First-principles data

| Compound | System | Functional | Remark | Result |
|---|---|---|---|---|
| the reaction CH3NH* → CH3N* + H* on Al-terminated γ-TiAl(110) | - | rev-vdW-DF2 | this method missed its lab check | intrinsic activation energy of the surface step, from the adsorbed reactant 0.80 eV |
| decomposition of surface-bound CH2NH to surface-bound CH2N and hydrogen adatom on Mo(110) | - | r2SCAN+rVV10//rev-vdW-DF2 | the same calculation in rev-vdW-DF2 missed its lab check | intrinsic activation energy of the surface step, from the adsorbed reactant 1.09 eV; transition-state energy relative to the gas-phase reactant -1.83 eV |
| the reaction Ti(N(CH3)2)3(Cp)* → Ti(CH3NCH2)(N(CH3)2)2(Cp)* + H* on Si-terminated TiSi(210) (axes b < c < a) | - | rev-vdW-DF2 | this method missed its lab check | intrinsic activation energy of the surface step, from the adsorbed reactant 0.77 eV; transition-state energy relative to the gas-phase reactant -0.41 eV |
| surface decomposition of WOI* to WO* + I* on the Si termination of tetragonal-phase WSi2(112) | - | optB88-vdW//rev-vdW-DF2 | the same calculation in rev-vdW-DF2 missed its lab check; the surface itself rearranges | intrinsic activation energy of the surface step, from the adsorbed reactant 0.58 eV |
| reaction Ir(cyclo[C(CHCH3)CHCHCHCH])(cod)* → Ir(cod)* + cyclo[C(CHCH3)CHCHCHCH]* on Al/Ir-terminated IrAl(110) | cod: 1,5-cyclooctadiene | rev-vdW-DF2 | this method missed its lab check | intrinsic activation energy of the surface step, from the adsorbed reactant 0.13 eV |
| surface reaction SiH3SiH2SiH2_ads → SiH3SiH2_ads + SiH2_ads at the Ni/Si-terminated (111) surface of NiSi | - | optB88-vdW//rev-vdW-DF2 | the same calculation in rev-vdW-DF2 missed its lab check; the surface itself rearranges | intrinsic activation energy of the surface step, from the adsorbed reactant 0.59 eV |
| reaction Ta((CH3)3CN)(CH3NCH2)(N(CH3)2)2* → Ta((CH3)3CN)(N(CH3)2)2* + CH3NCH2* on N-terminated ε-TaN(10-11) | - | rev-vdW-DF2 | this method missed its lab check | intrinsic activation energy of the surface step, from the adsorbed reactant 0.26 eV |
| loss of one H atom from adsorbed CH3CH2CH2 to the surface, forming CH3CH2CH* and H*, on Si-terminated Mo3Si(110) | - | rev-vdW-DF2 | this method missed its lab check | intrinsic activation energy of the surface step, from the adsorbed reactant 0.89 eV |
| the reaction SiHI2* → SiI2* + H* on Co/Si-terminated CoSi2(110) | - | optB88-vdW//rev-vdW-DF2 | the same calculation in rev-vdW-DF2 missed its lab check | intrinsic activation energy of the surface step, from the adsorbed reactant 0.27 eV |
| decomposition of surface-bound SiH(CH3)2 to surface-bound Si(CH3)2 and hydrogen adatom on W(110) | - | r2SCAN+rVV10//rev-vdW-DF2 | the same calculation in rev-vdW-DF2 missed its lab check | intrinsic activation energy of the surface step, from the adsorbed reactant 0.13 eV |
| elementary step Rh(C2H5)F3* → Rh(C2H5)F2* + F* at the Al/Rh-terminated (110) surface of RhAl | - | optB88-vdW//rev-vdW-DF2 | the same calculation in rev-vdW-DF2 missed its lab check | intrinsic activation energy of the surface step, from the adsorbed reactant 0.33 eV |
| the reaction RuO* → Ru* + O* on Ru(10-11) | - | optB88-vdW//rev-vdW-DF2 | the same calculation in rev-vdW-DF2 missed its lab check | intrinsic activation energy of the surface step, from the adsorbed reactant 0.21 eV |